DFT results

Q: What does r²SCAN+rVV10 give for a vacuum-separated ZrO2 (101) slab containing 7 cation layers and constructed from the monoclinic structure (space group P21/c) (pristine surface) (remark: not checked against measurements)?
A: The mean bond length in cation layer 1 (counted from the surface, mean of both faces) is 2.037 Å, the mean bond length in cation layer 2 (counted from the surface, mean of both faces) is 2.123 Å, the mean bond length in cation layer 3 (counted from the surface, mean of both faces) is 2.140 Å and the mean bond length in cation layer 4 (counted from the surface, mean of both faces) is 2.141 Å.

Task: estimate the r²SCAN+rVV10 result for aluminum-doped tetragonal ZrO2 (space group P42/nmc) with Al on 6.25% of its cation sites and compensating vacancies on 1.56% of its O sites (on a (111) polar-phase template at +2% epitaxial strain, in its own energetically favored orientation, one Zr30Al2O63 quasirandom configuration) (remark: not checked against measurements; the tetragonal cell is distorted, and is tetragonal only on average).
Answer: mean optical permittivity 4.92

Q: What does r²SCAN + transition-state theory with r²SCAN vibrations give for cubic cobalt disilicide (CoSi2) in Fm-3m (Si-rich by 0.2 at.%) (remark: this method missed its lab check on diffusion in compounds; the vibrations may not be converged with the k-points; a lower path may exist)?
A: The log10 of the net-transport (not tracer) diffusivity of Si in cm²/s at 100 °C is -41.7, the log10 of the net-transport (not tracer) diffusivity of Si in cm²/s at 300 °C is -28.6, the log10 of the net-transport (not tracer) diffusivity of Si in cm²/s at 400 °C is -25.0 and the prefactor of the net-transport (not tracer) diffusivity of Si is 4e-05 cm²/s.

Q: What does HSE06 give for interstitial O in a stack of amorphous SiO2 between Ru(0001) electrodes with 1.1 more O per nm² (1.1 Å from the outermost atomic plane of the electrode at interface 2, 10.5×10¹³ cm⁻²) (remark: one site in one model; its own relaxation would lower it; run without spin; not checked against measurements)?
A: The formation energy at the electrode's Fermi level (against O2 molecules) is -2.87 eV.

Q: What does rev-vdW-DF2 on r²SCAN+rVV10 geometries give for single W atom on free-standing monolayer 1H-MoS2 with a V_MoS6 vacancy complex (one Mo and its six S neighbours missing) (remark: the same calculation in r2SCAN+rVV10 missed its lab check; includes a lasting relaxation of the sheet; the empty opening is metastable)?
A: The energy relative to the free atom (at the transition state for passing through) is -8.58 eV and the energy relative to an adatom on the pristine sheet (at the transition state for passing through) is -6.44 eV.

Q: What does r²SCAN-D4/SMD//B3LYP-D4 give for the aq. reaction producing SiH3F + SiH2(OH)2 from H2O + SiH2(OH)(SiH2F) (in pure water, 1 M undissociated molecules, continuum solvation only) (remark: checked against only a few measurements)?
A: The Gibbs energy of reaction at 25 °C is -121.3 kJ/mol.

Task: estimate the PBEsol (partly with r²SCAN force constants) + T-matrix and Boltzmann transport result for a calcium substitutional on silicon in β-silicon nitride (defect charge -2, conc. 1E20 cm-3, w/o free-carrier scattering, directional avg.) (remark: the same calculation in r2SCAN missed its lab check on dopants that give free carriers; the defect's scattering is probably a little low; this method makes the pure crystal's conductivity far too high).
Answer: lattice thermal conductivity at 300 K (with only the defect's force-constant change) 51.0 W/(m K)

Task: estimate the r²SCAN+rVV10 result for the etch step (*CH2)2(*O)SiF + HF(g) + HF(g) → (*CH2)(*O)SiF2 + *CH3 + HF(g) (HF breaking the Si-C back bond, with a second HF as the proton's relay; CH2 in place of two of the site's O neighbours) on α-cristobalite SiO2(101) with 4.9 single silanols per nm² (1.63 nm² cell).
Answer: lower bound on the transition state's imaginary frequency 703 cm-1

Q: What does PBEsol on rescaled r²SCAN geometries give for a freestanding NW (wire axis ∥ [110], D = 1.15 nm) of cubic copper (Cu) in Fm-3m (23 atoms per unit cell) (remark: not checked against measurements)?
A: The excess energy over the bulk crystal (0 K) is 0.451 eV/atom and the excess energy per nominal surface area (0 K) is 1.83 J/m².

Q: What does r2SCAN give for an O atom (bonded to 1 In, 1 Ga and 2 Zn at 1.84 to 2.41 Å) in amorphous oxide with a metal composition of In:Ga:Zn = 1:1:4 (non-defective cell, melt-quench realization 3) (remark: such values missed their lab check; a learned potential made the glass)?
A: The quadrupole coupling C_Q of ¹⁷O is 1.51 MHz and the field-gradient asymmetry η is 0.42.

Q: What does r2SCAN give for a substitutional lithium atom in diamond-cubic germanium in Fd-3m (q = -1, 2 unpaired spins) (remark: rough, as its electronic state depends on the k-points)?
A: The distance from Li to Ge (the nearest Ge) is 2.36 Å and the distance from Li to Ge (the 2nd to 4th nearest Ge) is 2.43 Å.

Task: estimate the PBEsol ΔSCF on r²SCAN+rVV10 geometries result for a surface Cu atom (bonded to 2 O; 0.7 Å below the surface's top heavy atom; one of 12 alike) of bare Cu2O (111) substrate (remark: its lab check passed, but had no case like this; another termination may be more stable; the surface is metastable, as it has a lower form; less sure, as electrons probably drifted into a level that the hole pulls down; less sure for a transition metal in a compound).
Answer: core-level Cu 2p3/2 binding-energy shift (relative to the substrate's own line) 0.28 eV

Task: estimate the ωB97M-V/SMD//B3LYP-D4 with no outer waters result for aqueous [Hf(CHO2)(OH)3(H2O)2] (distorted octahedral, singlet, ligand bound by 1 carboxyl O; ligand, in any protonation state: formate).
Answer: intrinsic atomic orbital charge on Hf 1.72 e, intrinsic atomic orbital charge on the CHO2 ligand -0.59 e, mean intrinsic atomic orbital charge per hydroxide ligand -0.47 e, mean intrinsic atomic orbital charge per water ligand 0.14 e and intrinsic atomic orbital charge on the most positive H 0.439 e

Q: What does ωB97M-V//ωB97X-D3(BJ) give for the gas-phase dissociation AlMe2(OEt) → AlMe2 + OEt (remark: not checked against measurements; a structure keeps a stray imaginary mode)?
A: The bond dissociation energy at 0 K is 5.02 eV.

Q: What does r²SCAN+rVV10 give for a shorted metal-ferroelectric-metal structure of Pca2_1 Hf0.5Zr0.5O2(001) with Mo(110) as top and bottom electrodes (8 cation planes thick, ordered alloy, bcc Mo strained to fit the film, abrupt single-domain model, polarization counted from cubic fluorite, with W in place of all the outermost cations and 1 O added for each outermost cation at its top interface, polarized toward the top interface) (remark: not checked against measurements)?
A: The out-of-plane polarization in the film's middle as a share of the bulk's is 99 %.

Q: What does binary-encounter-Bethe (BEB) theory on Hartree-Fock orbitals with an ωB97M-V threshold give for gaseous IrMe(CO)2 (name: dicarbonyl(methyl)iridium) (remark: not checked against measurements; Hartree-Fock's electronic state may differ from DFT's)?
A: The total electron-impact ionization cross section at 70 eV is 13.9 Å², the total electron-impact ionization cross section at 100 eV is 13.8 Å², the total electron-impact ionization cross section at 200 eV is 11.4 Å², the total electron-impact ionization cross section at 500 eV is 6.96 Å² and the total electron-impact ionization cross section at 1000 eV is 4.28 Å².

Q: What does r²SCAN+rVV10 give for a free-standing (110) film of 8 cation layers cut from zinc blende (F-43m) ZnO (indexed on a 4.5 × 4.5 × 4.5 Å cell, bare) (remark: not checked against measurements)?
A: The effective coordination number in cation layer 1 (counted from the surface, mean of both faces) is 2.9, the effective coordination number in cation layer 2 (counted from the surface, mean of both faces) is 4.0, the effective coordination number in cation layer 3 (counted from the surface, mean of both faces) is 4.0 and the effective coordination number in cation layer 4 (counted from the surface, mean of both faces) is 4.0.

Task: estimate the rev-vdW-DF2 result for the step in which adsorbed MoHO2F and adsorbed H react to give adsorbed MoO2F and adsorbed H2 on Mo(110) (remark: this method puts whole depositions too far uphill).
Answer: reaction energy (each species adsorbed separately) 0.80 eV

Task: estimate the PBE0-D3(BJ)//ωB97X-D3(BJ) result for gaseous YCl (name: yttrium monochloride) (remark: not checked against measurements).
Answer: vertical ionization energy 6.42 eV, adiabatic ionization energy 6.37 eV, vertical electron affinity 0.67 eV, adiabatic electron affinity 0.76 eV and anion vertical detachment energy 0.89 eV

Task: estimate the HSE06 result for an yttrium substitutional on germanium in rutile germanium dioxide (in the q = -1 charge state).
Answer: on-site force constant of Y (softest direction) 14.6 eV/Å², on-site force constant of Y (intermediate direction) 26.2 eV/Å² and on-site force constant of Y (stiffest direction) 34.3 eV/Å²

Q: What does a collision-limit estimate on ωB97M-V//PBE0-D3(BJ) give for the gas-phase reaction SbCl2(SMe) → SbCl2 + SMe (remark: not checked against measurements)?
A: The log10 of an upper bound on the high-pressure rate constant in s⁻¹ (200 °C) is -8.1, the log10 of an upper bound on the high-pressure rate constant in s⁻¹ (300 °C) is -3.4 and the log10 of an upper bound on the high-pressure rate constant in s⁻¹ (400 °C) is -0.2.

Task: estimate the ωB97M-V/SMD//B3LYP-D4 result for the aqueous cleavage of the Ga-O bond of Ga(OH)2(H2O)-OZn(OH)(H2O)2 (a cluster model of an oxide of In, Ga, Zn or Sn, such as IGZO or ITO) by acid hydrolysis with H3O⁺ (3 additional explicit water molecules, 1 M etchant, hydrolysis) (remark: this method missed its lab check; the change with temperature is unreliable; the metal has fewer neighbors than in many solids, so may react far more easily than its film; the metal may hold too few waters; ωB97M-V's barriers on metals are below measured ones; forms with a further bridge, which can be much lower, were left out).
Answer: Gibbs energy barrier at 80 °C (largest rise from the reactants or any minimum reached first) 71.0 kJ/mol, log10 of the Eyring rate per bond in s⁻¹ (80 °C, 1 mol/L of etchant) 2.4, Gibbs energy barrier at 160 °C (largest rise from the reactants or any minimum reached first) 73.1 kJ/mol and log10 of the Eyring rate per bond in s⁻¹ (160 °C, 1 mol/L of etchant) 4.1

Task: estimate the r²SCAN+rVV10 result for the reaction HfCl4 → HfCl3* + Cl* at a full inhibitor layer of trimethoxy(propyl)silane (bound by Si(nPr)(OMe)3 → SiC6H15O3* + ½ H2; 1.8 per nm²) on clean (111) facet of Pt (1.67 nm² supercell) (remark: not checked against measurements; the top may be a constrained point on the way into the layer).
Answer: transition-state energy (relative to the separated reactants) -0.92 eV and shift of the transition-state energy by the inhibitor (inhibited less uninhibited surface, each at its best site) 0.76 eV

Task: estimate the r²SCAN+rVV10 result for titanium at an interstitial site in rhombohedral germanium telluride (remark: this charge state isn't settled).
Answer: Bader charge of the Ti atom (defect charge +2) 1.27 e and Bader charge of the Ti atom (defect charge +1) 1.26 e